Simulation summary

an extra W atom in amorphous Si2N2O, charge +1, Fermi level at mid-gap, mean over cells' lowest sites by DD-PBE0 on r2SCAN geometries (remark: not checked against measurements; a learned potential made the glass; the guest binds to a flaw of the glass in some cells) -> solution energy (against a free W atom) -3.88 eV
Cu [Fm-3m], ordered alloy with Te on 1 of 16 Cu sites, neutral Cu15Te cell of symmetry Im-3m, in tension along [110], other stresses relaxed by r²SCAN -> transverse strain (perpendicular to the load and to [001], at 1% tensile strain) 0.2 %, transverse strain (perpendicular to the load and to [001], at 2.5% tensile strain) 0.4 %, transverse strain (perpendicular to the load and to [001], at 5% tensile strain) 1.0 %, transverse strain (perpendicular to the load and to [001], at 6.2% tensile strain) 1.4 %, transverse strain (perpendicular to the load and to [001], at 7.5% tensile strain) 1.7 %, transverse strain (perpendicular to the load and to [001], at 8.8% tensile strain) 2.1 %
bare GaN(10-10), N atom (in C6H16NSi; bonded to 2 C and Si, and to Ga of the surface) of reacted SiH3(NiPr2) (split into C6H16NSi (on Ga and N) and H (on Ga)), coverage 1.01 per nm² by r2SCAN+rVV10 (remark: other products may be lower) -> shortest bond length N-C 1.52 Å, longest bond length N-C 1.53 Å, bond length N-Si 1.84 Å, bond length N-Ga (to the surface) 2.28 Å, height above the adsorbate-free surface's top heavy atom 2.1 Å
clean Pt(111), surface Pt atom (bonded to 9 Pt, and to Si of the adsorbate; 0.2 Å above the adsorbate-free surface's top heavy atom) beside reacted SiMe3(NHSiMe3) (split into C5H16NSi2 (on Pt) and CH3 (on Pt)), coverage 0.94 per nm² by r2SCAN+rVV10 (remark: other products may be lower) -> shortest bond length Pt-Pt 2.76 Å, longest bond length Pt-Pt 2.90 Å, bond length Pt-Si (to the adsorbate) 2.30 Å
aqueous conversion of [WO2(C3H2O4)2]²⁻ (distorted octahedral, singlet, ligand bound by 4 carboxyl O) to [WO2(C3H2O4)(C3H3O4)(OH)]²⁻ (octahedral, singlet, ligand bound by 3 carboxyl O, protonated at carboxyl O), balanced by liquid water; ligand, in any protonation state: malonate by PBE0-D3(BJ)/SMD//B3LYP-D4 with no outer waters (remark: not checked against measurements) -> standard Gibbs energy change at 25 °C 16.0 kJ/mol
α-cristobalite SiO$_2$(101) surface with 4.9 single silanol groups per nm², Sb atom (in C6H18ClGaSbSi2; bonded to Ga and 2 Si) of the adsorbed product of the step O-GaCl2* + Sb(SiMe3)3 → O-GaCl(Sb(SiMe3)2)* + SiMe3Cl (earlier: GaCl3 monomer binds at O-H and loses Cl as HCl), coverage 0.61 per nm² by r2SCAN+rVV10 (remark: the product may have lower forms) -> bond length Sb-Ga 2.56 Å, shortest bond length Sb-Si 2.59 Å, longest bond length Sb-Si 2.61 Å, height above the adsorbate-free surface's top heavy atom 2.3 Å
amorphous 5:1:6 indium-gallium-zinc oxide, O atom (bonded to 1 In and 2 Zn at 1.94 to 2.12 Å), defect-free, quenched sample 7 by HSE06 on r2SCAN geometries (remark: such values missed their lab check; a learned potential made the glass; the sign means little, as η is near 1) -> quadrupole coupling C_Q of ¹⁷O 3.82 MHz
rutile GeO$_2$ (P42/mnm) with Zr/(Zr+Ge) = 4.17% (1.5×10²¹ cm⁻³), periodic array of neutral dopants, at the undoped r2SCAN lattice by r²SCAN (remark: not checked against measurements) -> mean linear lattice strain if the cell were freed 0.547 %, lattice strain along c if the cell were freed 0.640 %, lattice strain perpendicular to c if the cell were freed 0.501 %, linear lattice strain per dopant density 3.67 Å³, calculated change in the band gap from the dopants' lattice strain alone -0.232 eV
Ge, vacancy-C pair ($\mathrm{V_{Ge}}$–$\mathrm{C_{Ge}}$), at the measured lattice, charge -3, spin 1/2, about Cs symmetry, nucleus: Ge with 4 Ge at 2.44 to 2.48 Å, 3.55 Å from the atom with the most spin by PBEsol on HSE06 geometries (remark: the isotropic part lacks core polarization) -> isotropic ⁷³Ge hyperfine coupling a -8.64 MHz, axial ⁷³Ge hyperfine coupling b (A∥ = a + 2b) -1.83 MHz
single Mo adatom on the Al_0.75Si_0.25 top layer of Al(111) by r2SCAN+rVV10 (remark: this method missed its lab check on metal adatoms; probably depends on the cell's size; the added element's arrangement is assumed; one such structure, met by chance) -> adsorption energy from the free atom, once it has entered or rearranged the surface -3.986 eV
bare WC(0001), ending in W, ordered monolayer of the phosphonic acid C10H6F17O3P (R-PO(OH)2 → RPO3H* + ½ H2, R = 1H,1H,2H,2H-perfluorodecyl), 2.28 molecules per nm², 1 per cell by rev-vdW-DF2 (remark: this kind of calculation missed its lab check) -> monolayer thickness (from the uncoated surface's top atom to the molecules', not counting H) 11.2 Å
zircon (ZrSiO$_4$), F-Al pair ($\mathrm{F_{O}}$–$\mathrm{Al_{Si}}$), charge -1, spin 1/2, about Cs symmetry, nucleus: F with 1 Al at 1.74 Å and 2 Zr at 2.25 to 2.36 Å, part of the defect, 2.25 Å from the atom with the most spin by PBEsol on HSE06 geometries (remark: in a test radical the isotropic part was over 25% off the all-electron value) -> isotropic ¹⁹F hyperfine coupling a -13.4 MHz, axial ¹⁹F hyperfine coupling b (A∥ = a + 2b) 12.2 MHz
the gas-phase ion-pair formation e⁻ + Mn(CF3)(CO)4 → Mn(CF3)(CO)3⁻ + CO⁺ + e⁻ by ωB97M-V//ωB97X-D3(BJ) (remark: not checked against measurements; the double hybrid and the other functionals disagree) -> thermochemical threshold energy at 0 K 13.55 eV
HfO2 [Pca21], Al on Hf's site next to N on O's site, charge -1, spin 1/2, on the O site with 3 Hf at a mean 2.10 Å, about C1 symmetry, nucleus: O with 1 Al at 1.99 Å and 2 Hf at 2.01 to 2.12 Å, 2.63 Å from the atom with the most spin by r2SCAN on HSE06 geometries (remark: the electron may be partly the host's own) -> net spin on the atom (in its Voronoi cell) 0.026 electrons
HfZrO4 [Pc], La on Hf's site next to N on O's site, polar orthorhombic phase, Hf and Zr in alternate (001) planes, charge +2, on the O site with 2 Hf at 2.12 to 2.24 Å and 2 Zr at 2.15 to 2.26 Å, atom: N with 2 O at 1.44 to 1.45 Å, 1 Hf at 2.13 Å, 1 Zr at 2.24 Å and 1 La at 2.77 Å, part of the defect by PBEsol ΔSCF on r2SCAN geometries (remark: such values missed their lab check) -> core-level N 1s binding-energy shift (relative to N on O's site at charge -1) 5.94 eV
an isolated pair of neutral Re and Ir atoms, lowest electronic state found, relative to the separate atoms by scalar-relativistic Hartree-Fock (remark: not checked against measurements; lacks spin-orbit coupling, which matters here) -> interaction energy (1.8 Å apart) 7.084 eV, interaction energy (2 Å apart) 3.174 eV
the aqueous half-reaction [TeO2F4]²⁻ + 2 H⁺ + 2 e⁻ ⇌ [TeOF4]²⁻ + H2O by ωB97M-V/C-PCM//B3LYP-D4 with no outer waters (remark: the same calculation in ωB97M-V/SMD missed its lab check) -> standard reduction potential vs SHE 1.13 V
amorphous In-Ga-Zn oxide (In:Ga:Zn = 2:1:3), In atom (bonded to 5 O; to 6 O without the defect; 2.50 Å from the defect) at an O vacancy holding one H (charge +1; as H on metal; the missing O was bonded to 2 In and 2 Zn; nearest metals Zn at 1.8 Å, In at 2.0 Å, In at 2.5 Å, Zn at 2.7 Å and In at 3.5 Å) by LAK on r2SCAN geometries (remark: such values missed their lab check, which had only other elements; a learned potential made the glass) -> quadrupole coupling C_Q of ¹¹⁵In -203 MHz
clean C54-TiSi$_2$(001), Se atom (bonded to 2 H, and to Ti of the surface) of intact adsorbed H2Se, coverage 0.64 per nm² by PBEsol ΔSCF on r2SCAN+rVV10 geometries (remark: its lab check passed, but had no case like this; the thin slab distorts; the surface is metastable, as it has a lower form; its calibration, in a metal, may not carry over; at best metastable, as a reacted form is lower) -> core-level Se 3d5/2 binding energy (from the Fermi level, calibrated to one measured line) 56.20 eV
H-terminated Si(100)-(2×1) (one H per dimer atom), C atom (in C5H7CuO2; bonded to H and 2 C) of the adsorbed product of the step Si-H* + Cu(acac)2 → Si-Cu(acac)* + Hacac, coverage 0.85 per nm² by r2SCAN ΔSCF on r2SCAN+rVV10 geometries (remark: not checked against measurements; the product may have lower forms) -> core-level C 1s binding-energy shift (relative to C bonded to 4 H in gaseous CH4) -2.26 eV, initial-state part of the C 1s shift (relative to C bonded to 4 H in gaseous CH4) 0.54 eV, final-state (screening) part of the C 1s shift (relative to C bonded to 4 H in gaseous CH4) -2.80 eV
wurtzite Al$_{0.67}$Sc$_{0.33}$N(0001) thin-film capacitor with its top and bottom W(110) electrodes shorted together, 8 cation planes thick, ordered alloy with zigzag chains of the rarer cation, bcc W strained to fit the film, abrupt single-domain model, with 1/3 N added for each outermost cation at its top interface, polarized away from the top interface by PBEsol on r2SCAN+rVV10 geometries (remark: not checked against measurements) -> out-of-plane electric field in the film (negative if it opposes the polarization) 1.4 MV/cm
zinc blende ZnO with Li on 4.17% of the cation sites and Al on 4.17% of the cation sites, stress-free, one quasi-random Zn44Li2Al2O48 cell by r2SCAN+rVV10 -> effective coordination number of O 3.9, mean bond length of O 1.951 Å
β-Si$_3$N$_4$(0001) covered with NH$_2$ (6.0 nm⁻²) and NH (6.0 nm⁻²), gain peak (mostly the scissor of NH2 bonded to Hf) in the infrared difference spectrum (after less before, reacting groups only, field normal to the surface, 20 cm-1 line width) of the step N-Hf(NH2)(NMe2)2* + NH3 → N-Hf(NH2)2(NMe2)* + HNMe2 (earlier: Hf(NMe2)4 binds at N-H and loses NMe2 as HNMe2, then NH3 replaces the grafted group's NMe2 with NH2, releasing HNMe2), 1.5 nm² cell by r2SCAN+rVV10 (remark: such values missed their lab check in r2SCAN+rVV10; the product may have lower forms) -> harmonic wavenumber 1545 cm-1
surface reaction CH$_3$OH_ads → CH$_3$_ads + OH_ads on Mo(110) with a Cl precoverage of 5.3 × 10¹⁴ atoms/cm², 1.12 nm² cell by RPBE//rev-vdW-DF2 (remark: a structure isn't fully relaxed; a lower path, on which other bonds change too, may exist) -> activation barrier from the adsorbed reactant 1.40 eV, energy of the transition state relative to the gas-phase reactant 1.44 eV, energy of the transition state less that on the clean surface, both relative to the gas 0.47 eV
hydroxylated rutile SnO$_2$(110) with 4.7 on-top OH and 4.7 bridging OH per square nanometre, reaction O-H* + O-SnMe(NMe2)2* → (O)2SnMe(NMe2)* + HNMe2 (later ligand exchange; following O-H* + SnMe(NMe2)3 → O-SnMe(NMe2)2* + HNMe2; the grafted Sn is bonded to one O and one OH of the surface), 1.29 nm² cell by r2SCAN+rVV10 (remark: this method missed its lab check on barriers; sensitive to the slab's thickness) -> activation barrier 0.35 eV
thermal ALD of NiAl from Ni(iPr-amd)2 first, then Al(CH$_3$)$_2$Cl, then H$_2$, on an Al-terminated NiAl(100) surface, doses: 10 Pa for 2 s then 100 Pa for 10 s then 100 Pa for 10 s, with 5 s purges, iPr-amd: N,N'-diisopropylacetamidinate by a mean-field microkinetic model on rev-vdW-DF2 (worse than guessing on published processes) (remark: this model missed its lab check; the model has no sink for the precursor's carbon, so any that stays limits growth; no growth of NiAl, with solid AlN favoured; that may be false, as this functional puts deposition too far uphill) -> net Al growth per cycle (100 °C) 0.00 atoms/nm², net Ni growth per cycle (100 °C) 0.00 atoms/nm²
amorphous 1:3:6 indium-gallium-zinc oxide, Zn atom (neighbours O at 1.96, 1.98, 2.07 and 2.24 Å; H at 1.68 Å; nearest metal Zn at 2.74 Å; 1.68 Å from the defect) at two interstitial H from a split H2 (charge 0; as one H on metal and a hydroxyl; the metals nearest to either H are Zn at 1.7 Å, Zn at 1.8 Å, Ga at 2.3 Å, Zn at 2.5 Å and In at 2.7 Å) by r2SCAN ΔSCF (remark: not checked against measurements; a learned potential made the glass) -> core-level Zn 2p binding-energy shift (relative to its element's mean in the defect-free film) -0.06 eV
wet chemical oxidation of the Ga-As bond in GaAs (cluster model Ga(OH)$_2$(H$_2$O)-AsH$_2$) by aqueous H$_2$O$_2$, 1 further explicit water, etchant at 1 mol/L, multistep oxidation by PBE0-D3(BJ)/SMD//B3LYP-D4 (remark: this method missed its lab check; the change with temperature is unreliable; B3LYP-D4 and ωB97M-V disagree, so the saddle may be misplaced; the metal has fewer neighbors than in many solids, so may react far more easily than its film; the metal may hold too few waters; ωB97M-V's barriers on metals are below measured ones) -> log10 of the Eyring rate per bond in s⁻¹ (80 °C, 1 mol/L of etchant) -3.1
non-crystalline In-Ga oxide of metal composition In:Ga = 3:1, O atom (bonded to 3 In and 1 Ga; 3.03 Å from the defect) at an O vacancy (charge +2; the missing O was bonded to 2 In and 1 Ga; nearest metals Ga at 2.3 Å, In at 2.5 Å, In at 2.5 Å, Ga at 2.6 Å and In at 2.9 Å) by HSE06 on r2SCAN geometries (remark: such values missed their lab check; a learned potential made the glass) -> quadrupole coupling C_Q of ¹⁷O -3.72 MHz
iridium oxide IrO$_2$ [P4$_2$/mnm], He interstitial defect, under 1 bar of He, if no compound forms by PBEsol on rescaled r2SCAN geometries (remark: not checked against measurements) -> log10 of the solubility in He atoms per host atom (100 °C) -34.3, log10 of the solubility in He atoms per host atom (400 °C) -21.8, log10 of the solubility in He atoms per host atom (800 °C) -16.0
bare (110)-oriented GaAs substrate, etch step (*AsH)(*Br)2GaBr → the surface without it + GaBr3(g) (GaBr3 leaving; once the site has reacted with 3 HBr), 1.35 nm² cell by r2SCAN+rVV10 (remark: not checked against measurements) -> reaction energy (to the separated products) 1.46 eV
P on Ti's site in amorphous Ti47N33O20, mean over sites by PBEsol on r2SCAN geometries (remark: not checked against measurements; a learned potential made the glass; only 1 site gave a value; sites were chosen for an easy hop of the host's atom) -> binding energy to a neighbouring Ti vacancy (positive if they attract) -0.28 eV, activation energy of the vacancy hop relative to Ti's own (barrier difference less binding) 0.62 eV